Computed values

[at 0 K, r2SCAN] LiAgAl2Te4 [Pc, #7]: maximum clamped Pockels coefficient r^S = 3.12 pm/V, max. n³r^S/ε (ε parallel to the field) = 6.05 pm/V, clamped (n³r)_max = 51.8 pm/V
[at 0 K, r2SCAN] ordered Sc0.125Al0.875N [P3m1, #156]: maximum clamped Pockels coefficient r^S = 1.18 pm/V, max. n³r^S/ε (ε parallel to the field) = 1.21 pm/V, clamped (n³r)_max = 11.7 pm/V
[at 0 K, r2SCAN] Be2VN3 [Cc]: maximum clamped Pockels coefficient r^S = 6.38 pm/V, max. n³r^S/ε (ε parallel to the field) = 7.37 pm/V, clamped (n³r)_max = 133.8 pm/V
[at 0 K, r2SCAN] AlTiNbO6 [Pc, #7]: maximum clamped Pockels coefficient r^S = 4.61 pm/V, largest n³r at constant strain = 62.2 pm/V, max. n³r^S/ε (ε parallel to the field) = 1.40 pm/V
[at 0 K, r2SCAN+rVV10] KSbSeS [Cc]: maximum clamped Pockels coefficient r^S = 25.24 pm/V, largest n³r at constant strain = 486.6 pm/V, maximum clamped electro-optic figure of merit n³r/ε (ε along the field) = 41.25 pm/V
[at 0 K, r2SCAN] KGeTaO5 [Pna21, #33]: maximum clamped Pockels coefficient r^S = 11.45 pm/V, clamped (n³r)_max = 74.1 pm/V, max. n³r^S/ε (ε parallel to the field) = 2.98 pm/V
[at 0 K, r2SCAN+rVV10] V2Mo2O11 [P1, #1]: maximum clamped Pockels coefficient r^S = 33.18 pm/V, largest n³r at constant strain = 469.9 pm/V, maximum clamped electro-optic figure of merit n³r/ε (ε along the field) = 12.53 pm/V
[at 0 K, r2SCAN] Na2AlTaO5 [Cc]: maximum clamped Pockels coefficient r^S = 32.11 pm/V, clamped (n³r)_max = 217.2 pm/V, max. n³r^S/ε (ε parallel to the field) = 6.47 pm/V
[at 0 K, LDA] AgGaI4 [I-4, #82]: maximum clamped Pockels coefficient r^S = 8.47 pm/V, largest n³r at constant strain = 103.4 pm/V, max. n³r^S/ε (ε parallel to the field) = 15.47 pm/V
[at 0 K, r2SCAN] LiAg2SbSeS3 [Pc, #7]: maximum clamped Pockels coefficient r^S = 7.72 pm/V, largest n³r at constant strain = 137.2 pm/V, maximum clamped electro-optic figure of merit n³r/ε (ε along the field) = 14.66 pm/V
[at 0 K, the Pockels tensor] silicon(IV) oxide [Ibam, #72]: maximum clamped Pockels coefficient r^S = 0.00 pm/V, max. n³r^S/ε (ε parallel to the field) = 0.00 pm/V, clamped (n³r)_max = 0.0 pm/V
[at 0 K, r2SCAN] BaYAlTiO6 [Pc]: maximum clamped Pockels coefficient r^S = 13.73 pm/V, max. n³r^S/ε (ε parallel to the field) = 4.50 pm/V, clamped (n³r)_max = 134.5 pm/V
[at 0 K, r2SCAN+rVV10] ordered Na0.5Li0.5VMoO6 [P1, #1]: maximum clamped Pockels coefficient r^S = 94.23 pm/V, largest n³r at constant strain = 1226.0 pm/V, maximum clamped electro-optic figure of merit n³r/ε (ε along the field) = 24.22 pm/V
[at 0 K, r2SCAN] silver aluminium oxide [Pna21, #33]: maximum clamped Pockels coefficient r^S = 5.26 pm/V, max. n³r^S/ε (ε parallel to the field) = 4.42 pm/V, clamped (n³r)_max = 40.4 pm/V
[at 0 K, r2SCAN+rVV10] V2Mo3O14 [P3, #143]: maximum clamped Pockels coefficient r^S = 27.51 pm/V, largest n³r at constant strain = 286.2 pm/V, maximum clamped electro-optic figure of merit n³r/ε (ε along the field) = 11.80 pm/V
[at 0 K, r2SCAN] rhombohedral BiAlO3 [R3c]: maximum clamped Pockels coefficient r^S = 21.15 pm/V, clamped (n³r)_max = 265.6 pm/V, max. n³r^S/ε (ε parallel to the field) = 6.43 pm/V
[at 0 K, r2SCAN] NaBa2InTe3 [R3m]: maximum clamped Pockels coefficient r^S = 8.60 pm/V, largest n³r at constant strain = 131.0 pm/V, max. n³r^S/ε (ε parallel to the field) = 10.51 pm/V
[at 0 K, r2SCAN+rVV10] NaCd2AlTe4 [Pmn21, #31]: maximum clamped Pockels coefficient r^S = 5.04 pm/V, clamped (n³r)_max = 77.6 pm/V, max. n³r^S/ε (ε parallel to the field) = 8.58 pm/V
[at 0 K, r2SCAN] InGaSe3S2 [Cc, #9]: maximum clamped Pockels coefficient r^S = 22.55 pm/V, largest n³r at constant strain = 529.0 pm/V, max. n³r^S/ε (ε parallel to the field) = 32.51 pm/V
[at 0 K, r2SCAN] ferroelectric lithium metaniobate [R3c, #161]: maximum clamped Pockels coefficient r^S = 27.03 pm/V, max. n³r^S/ε (ε parallel to the field) = 11.14 pm/V, clamped (n³r)_max = 284.2 pm/V
[at 0 K, r2SCAN] Be2TeSe [I-42d]: maximum clamped Pockels coefficient r^S = 0.41 pm/V, max. n³r^S/ε (ε parallel to the field) = 0.82 pm/V, clamped (n³r)_max = 6.6 pm/V
[at 0 K, r2SCAN+rVV10] KTlSe [P3m1]: maximum clamped Pockels coefficient r^S = 10.35 pm/V, largest n³r at constant strain = 148.3 pm/V, maximum clamped electro-optic figure of merit n³r/ε (ε along the field) = 14.79 pm/V
[at 0 K, r2SCAN+rVV10] TiO(NO3)2 [Cmc21]: maximum clamped Pockels coefficient r^S = 53.56 pm/V, largest n³r at constant strain = 495.9 pm/V, maximum clamped electro-optic figure of merit n³r/ε (ε along the field) = 24.31 pm/V